crystal & space group & system & functional & remark & result \\
\hline
Ni1 V1 & P4/nmm & (100) facet, 8.8 Å thick film & r2SCAN meta-GGA & - & mean distance to the nearest neighbour 2.400 Å; distance between the film's outermost nuclei 7.209 Å; shortest distance between two atoms 2.364 Å \\
K2 Pb1 Se1 Te1 & P2$_{1}$/m & (010) facet, 11.3 Å thick film & HSEsol & - & calculated smallest direct gap 1.909 eV \\
Ag1 Cu2 Ni3 Sn2 & P-4m2 & - & r2SCAN meta-GGA & - & density of states within about 0.4 eV of the Fermi level 0.497 states/eV per atom \\
C4 Mg1 Sr1 & C2/m & - & BEEF-vdW & - & hole mass (harmonic mean over directions) 2.068 m_e \\
Lu2 Mg1 O6 Ti1 & R-3 & (11-20) facet, 5.4 Å thick film & HSE06 hybrid DFT & - & calculated band gap 5.01 eV \\
Al2 O7 Si2 & P2$_{1}$/c & neutral Al vacancy defect (VAl), 44-atom supercell, referenced to the pure elements & DFT (PBEsol) & - & formation energy 12.59 eV \\
Zr6NO & P-31c & neutral O vacancy, 32-atom cell, from the pure elements & DFT (PBEsol) & - & formation energy 6.10 eV \\
Cr1 Ru5 & P-62m & - & r2SCAN-L & doubtful: it includes the strain energy of another functional's geometry & formation energy 0.03 eV/atom \\